| compound | symmetry | case | theory | IP [eV] |
|---|---|---|---|---|
| Ag2SiTe3 | Cc | (010) surface, 6.6 Å film | r2SCAN+D3(BJ)-ATM | 5.37 |